First-principles data

compound & symmetry & method & remark & formation energy [eV/atom] \\
\hline
yttrium nickel palladium silicide Y$_{4}$NiPd$_{3}$Si$_{2}$ & Cm, no. 8 & PET-OMat-S (machine-learned potential) & - & -0.83 \\
ordered ZnAl$_{0.5}$In$_{0.5}$NO & Pc, no. 7 & mBEEF & doubtful: it includes the strain energy of another functional's geometry & -1.19 \\
monoclinic PbN3Br & P21/m, #11 & LDA & doubtful: it includes the strain energy of another functional's geometry & -0.25 \\
intermetallic Sr$_{5}$Zn$_{2}$ & C2/c, no. 15 & PBEsol & - & -0.07 \\
ordered In$_{0.5}$Ga$_{0.5}$AlO$_{3}$ & C2/c, no. 15 & LDA & doubtful: it includes the strain energy of another functional's geometry & -2.62 \\
V2Al3 & P4132 & r²SCAN & - & -0.18 \\
intermetallic Mg$_{2}$LaZn$_{4}$ & I4/mmm, no. 139 & PBEsol+D3(BJ) & doubtful: it includes the strain energy of another functional's geometry & -0.20 \\
Ta4VRe6Si & Amm2 & N12 & - & -0.32 \\